DFT results

(100) AgCl, top Ag atom (originally bonded to 4 Cl) carrying 1 THF, in-plane supercell area: 1.81 nm2 by r2SCAN+rVV10 (remark: the whole slab distorted, so it may not be the real surface) -> Bader partial charge on the silver atom 0.63 e, total Bader charge of the ligands 0.03 e, outward relaxation of the Ag atom 0.09 Å, minimum bond length of the Ag atom to the surface 2.64 Å, number of remaining Ag–surface bonds 4